Task: estimate the r2SCAN meta-GGA result for W3O8 in Cmmm, orthorhombic.
Answer: G 143 GPa and elastic modulus 369 GPa

Task: estimate the r2SCAN+U+rVV10 result for W5Li7O16 in P1, triclinic.
Answer: G 57 GPa and elastic modulus 143 GPa

Q: What does r2SCAN meta-GGA give for Mg5Se4S in I-4, tetragonal?
A: The incompressibility is 51 GPa.

Q: What does r2SCAN meta-GGA give for NaCaAsO4 in Cmcm?
A: The G is 39 GPa and the elastic modulus is 101 GPa.